Within r²SCAN, RhIr4 intermetallic (I4/m) is found to have a density of 20.55 g/cm³, an energy above competing phases of 3 meV/atom, a cohesive energy of 6.78 eV/atom and a states at Fermi level of 0.99 per eV per atom.
Within r²SCAN, Al10Si2P7 (I-4m2) is found to have a density of 2.33 g/cm³, an energy above competing phases of 64 meV/atom, a cohesive energy of 4.11 eV/atom and a states at Fermi level of 0.09 per eV per atom.
Ir7Si (P4/mmm) was studied in r²SCAN, where its density equals 20.39 g/cm³, its cohesive energy equals 6.87 eV/atom and its states at Fermi level equals 0.882 per eV per atom.
MoSi12As6 (R-3) was studied in r²SCAN, where its density equals 3.51 g/cm³, its energy above competing phases equals 284 meV/atom, its cohesive energy equals 4.02 eV/atom and its states at Fermi level equals 0.24 per eV per atom.
Within r²SCAN, La4IrO7 (C2/m) is found to have a density of 7.66 g/cm³, an energy above competing phases of 60 meV/atom, a cohesive energy of 6.71 eV/atom and a states at Fermi level of 0.17 per eV per atom.
Within r2SCAN+rVV10, AlCdSbSe (Pmn21) is found to have a density of 4.95 g/cm³, an energy above competing phases of -12 meV/atom and a cohesive energy of 3.15 eV/atom.
Within r²SCAN, strontium titanium tin oxide (SrTi2SnO6) (I4mm) is found to have a density of 5.18 g/cm³, an energy above competing phases of 57 meV/atom and a cohesive energy of 6.09 eV/atom.
Within r²SCAN, ScNb2 intermetallic (P-3m1) is found to have a density of 6.56 g/cm³, an energy above competing phases of 125 meV/atom, a cohesive energy of 5.51 eV/atom and a states at Fermi level of 1.26 per eV per atom.